Computed values

According to r2SCAN+rVV10, a single Ru adatom on Cu(100) with 0.25 ML Zn substituted into the top layer (remark: the added element's arrangement is assumed) has an adatom–surface-atom exchange energy of -0.899 eV.
According to RPBE, a single Mo adatom on Co(0001) with 0.25 ML Au substituted into the top layer (remark: functionals disagree on its spin; the added element's arrangement is assumed) has an adatom–surface-atom exchange energy of -1.280 eV.